First-principles data

Mn2PtBr8 in C2/m; r2SCAN+U+rVV10; largest magnetic moment from the spin density integrated over an atomic sphere: 4.38 μ_B
GdRh₃B₂ in P6/mmm; DFT-r2SCAN; Gd 5d projected DOS at the Fermi level (states/eV per Gd atom): 0.56; Gd 4f projected DOS at the Fermi level (states/eV per Gd atom): 0.043; Rh 4d projected DOS at the Fermi level (states/eV per Rh atom): 0.51; B 2p projected DOS at the Fermi level (states/eV per B atom): 0.29
SrPd₂SiAs in I4mm; DFT-r2SCAN; Sr 4d projected DOS at the Fermi level (states/eV per Sr atom): 0.34; Pd 4d projected DOS at the Fermi level (states/eV per Pd atom): 0.35; Si 3p projected DOS at the Fermi level (states/eV per Si atom): 0.46; As 4s projected DOS at the Fermi level (states/eV per As atom): 0.048; As 4p projected DOS at the Fermi level (states/eV per As atom): 0.30
C₁₂H₁₀MgO₅S in C2/c; r2SCAN + SOC; energy separation of the spin-split valence bands: 0.00 meV; α (VB spin splitting): 0.00 eV Å; conduction-band spin splitting: 0.00 meV; conduction-band spin-splitting coefficient α: 0.00 eV Å
La2CoGaSb in P4/mmm, 121Sb Mössbauer spectrum; r2SCAN+rVV10; Sb isomer shift relative to InSb: 0.84 mm/s; antimony nuclear quadrupole coupling e²Qq: 2.17 mm/s; zz component of the Sb electric-field-gradient tensor in its principal axis system: -4.95 ×10²¹ V/m²; EFG asymmetry parameter η at the Sb site: 0.00
Sr₄Bi₂O₉ in P2₁/c; DFT-r2SCAN; C46: -3.0 GPa
Sc₃MgN in P2₁/m; DFT-r2SCAN; ⟨V_Bader⟩(Sc): 17.8 Å^3; ⟨V_Bader⟩(Mg): 25.8 Å^3; ⟨V_Bader⟩(N): 15.1 Å^3
Ba₂OBr₂ in Ibam; r2SCAN+rVV10; O quadrupolar coupling constant CQ (absolute value): 0.533 MHz; highest-frequency O NQR line: 0.158 MHz; zz component of the Br electric-field-gradient tensor in its principal axis system: 3.87 ×10²¹ V/m²; EFG asymmetry parameter η at the Br site: 0.01; Br quadrupolar coupling constant CQ (absolute value): 28.9 MHz; highest-frequency Br NQR line: 14.4 MHz
Sr₃MgCu₃ in Cmcm; DFT-r2SCAN; average Bader charge of Sr: 1.21 e; average Bader charge of Mg: 0.64 e; average Bader charge of Cu: -1.42 e
YBiO₂Br₂ in P4mm; r2SCAN + SOC; energy separation of the spin-split valence bands: 21 meV; α (VB spin splitting): 0.22 eV Å; conduction-band spin splitting: 16 meV; conduction-band spin-splitting coefficient α: 0.46 eV Å
SrMg₃₀TiO₃₂ in P4/mmm; DFT-HSE06; size of the largest magnetic moment inside any titanium atomic sphere: 1.31 μ_B
GdThPd₂ in Amm2; DFT-r2SCAN; volume: 23.7 Å3/atom
Ni3Pt4In in Pmma; DFT-r2SCAN; indium 5p occupation number per atom: 2.4; occupied In 5p band center relative to the Fermi level: -4.49 eV
CuZnSi₄O₁₀ in P4/ncc; r2SCAN+U; calculated band gap: 2.66 eV
CsNd₂CuSe₄ in Cmcm; r2SCAN+rVV10; zz component of the Cs electric-field-gradient tensor in its principal axis system: -3.97 ×10²¹ V/m²; EFG asymmetry parameter η at the Cs site: 0.35; Cs quadrupolar coupling constant CQ (absolute value): 0.329 MHz; highest-frequency Cs NQR line: 0.070 MHz; zz component of the Cu electric-field-gradient tensor in its principal axis system: -2.55 ×10²¹ V/m²; EFG asymmetry parameter η at the Cu site: 0.65
TlYGeS₄ in P2₁/m; r2SCAN+rVV10; ΔE_hull: 1 meV atom⁻¹; cohesive energy per atom: 4.47 eV atom⁻¹; crystal density: 4.77 g/cc; heat of formation with spin-orbit effects included: -1.153 eV atom⁻¹
Sc3SI4Br3 in P3m1; r2SCAN+rVV10; centre of gravity of the occupied Br 4p states with respect to the top of the valence band: -2.54 eV
Cu3Sn in I4/mmm; DFT-r2SCAN; free-carrier plasma frequency: 7.62 eV; Fermi velocity vF (rms): 11.1 ×10⁵ m/s; product of electrical resistivity ρ and carrier mean free path λ: 9.89 ×10⁻¹⁶ Ω m²; min. plasma freq.: 7.46 eV; max. plasma freq.: 7.70 eV; product of resistivity and electron mean free path along the most favourable axis: 9.75 ×10⁻¹⁶ Ω m²
BaSr₃As₃ in P2₁3; r2SCAN+rVV10; ⟨V_Bader⟩(Ba): 27.6 Å^3; ⟨V_Bader⟩(Sr): 20.7 Å^3; ⟨V_Bader⟩(As): 42.5 Å^3
LiHP₂O₆ in C2/c; DFT-r2SCAN; hydrogen 1s occupation number per atom: 0.4; centre of gravity of the occupied H 1s states with respect to the top of the valence band: -7.80 eV; phosphorus 3p occupation number per atom: 1.2; centre of gravity of the occupied P 3p states with respect to the top of the valence band: -5.65 eV; oxygen 2p occupation number per atom: 5.0; centre of gravity of the occupied O 2p states with respect to the top of the valence band: -2.86 eV
BaSr₄Pd in C2/c; DFT-r2SCAN; C11: 18.2 GPa; C12: 3.9 GPa; C13: 11.2 GPa; C22: 25.1 GPa; C23: 9.1 GPa; C33: 23.1 GPa
Ga₂GeSe₄ in Cccm; DFT-HSE06; calculated min. direct gap: 2.25 eV; calculated band gap including spin-orbit coupling: 2.03 eV
K₆HfF₁₂ in R-3; DFT-r2SCAN; Fermi-level DOS including spin-orbit effects: 0.69 per eV per atom; SOC-corrected cohesive energy: 4.10 eV atom⁻¹
Sr2Ca3Bi2Cu4O12 in I4/mmm; DFT-HSE06; size of the largest magnetic moment inside any copper atomic sphere: 0.62 μ_B